DFT results

We ran PBEsol on an arsenic atom occupying a sulfur lattice site (As_{S}) (site 2 of 3) in a sheet of MoWS3Se (x_As = 5.56%) (remark: doubtful) and found that its work function φ is 5.5 eV.
When a TiTa3C3Si(010) slab in Cm, No. 8 (4.6 Å thick film) is calculated with r2SCAN, the work function φ is 3.8 eV.
We ran HSE06 on a CuCoRu2(11-20) slab in P-6m2, No. 187 (5.2 Å thick film) and found that its work function φ is 4.4 eV.
We ran HSE06 on a (110)-oriented film of RhNb4Ta3 (with a thickness of about 9 Å) and found that its work function φ is 4.6 eV.
When a Zn2IrTa(110) slab in F-43m, No. 216 (6.5 Å thick film) is calculated with rVV10, the work function φ is 4.8 eV.
When the (110) surface of Ti4MoIr5 in P4/mmm (8.1 Å film) is calculated with MS0, the work function φ is 4.4 eV.
When the (11-20) surface of RuCo2Ag in P3m1 (7.9 Å film) is calculated with rev-vdW-DF2, the work function φ is 4.6 eV.
We ran PBEsol on a (100)-oriented film of Ni2Hf2Mg (around 7 Å in thickness, indices relative to the ordered structure's axes, outermost Hf exchanged for Ti) and found that its work function φ is 4.0 eV.
When a Ga2IrBa(11-20) slab in R-3m, No. 166 (6.4 Å thick film) is calculated with r2SCAN, the work function φ is 3.2 eV.
We ran HSE12 on a freestanding sheet of In2Sb2Se3Te3 in C2/m, No. 12 (1 monolayer) and found that its work function φ is 5.7 eV.
We ran r2SCAN+SOC on an AgAuSr(110) slab in Pnma, No. 62 (4.0 Å thick film) and found that its work function φ is 3.0 eV.
We ran HSE06 on a pyrite-type GeN2(110) slab (8.3 Å thick film) and found that its work function φ is 5.0 eV.
When a SnNi2Zr(10-10) slab in P6_3/mmc, No. 194 (11.0 Å thick film) is calculated with HSE06, the work function φ is 3.6 eV.
We ran PBEsol on a Zr2Hf3N4(110) slab in C2/m, No. 12 (9.0 Å thick film) and found that its work function φ is 3.6 eV.
We ran SG4 on a (11-20) film of CaNiSi2 (about 8 Å thick (on the ordered crystal's own axes), with La for the outermost Ca) and found that its work function φ is 3.5 eV.
When a (001)-oriented film of In2PdSr2 (around 11 Å in thickness, indices relative to the ordered structure's axes, outermost In exchanged for Ga) is calculated with HSE06, the work function φ is 2.8 eV.
When a (100)-oriented film of W8Nb (thickness of about 10 Å, with substitution of the outermost W by Ta) is calculated with r2SCAN, the work function φ is 4.2 eV.
We ran LDA on a Cu3Pd8(100) slab in C2/m, No. 12 (8.3 Å thick film) and found that its work function φ is 5.3 eV.
We ran r2SCAN on an In2Ca2SrGe(010) slab in Cmcm, No. 63 (11.7 Å thick film) and found that its work function φ is 2.7 eV.
When the (101) surface of Hf2Cu2Ga in P4/mbm (13.2 Å film) is calculated with AM05, the work function φ is 3.2 eV.
We ran r2SCAN+SOC on the (10-10) surface of ScPd6Sn2 in P-62m (12.9 Å film) and found that its work function φ is 4.7 eV.
We ran PBEsol on a SnZr2(101) slab in I4/mcm, No. 140 (6.6 Å thick film) and found that its work function φ is 3.7 eV.
We ran HISS+SOC on an AuZr3(110) slab in P4/mmm, No. 123 (11.3 Å thick film) and found that its work function φ is 3.8 eV.
When an AlNi7(100) slab in I4/mmm, No. 139 (3.5 Å thick film) is calculated with HSE06 (remark: doubtful: the cells may be in different spin or electronic states, so their differences needn't come from the stated change), the work function φ is 4.6 eV.